Task: estimate the r²SCAN with spin-orbit coupling, ΔSCF scaled to measurement result for Sr₄La₅In₅Ta₂O₂₄ (space group P1̄) (ion: Bi3+, site: La3).
Answer: Bi³⁺ A-band absorption energy 4.11 eV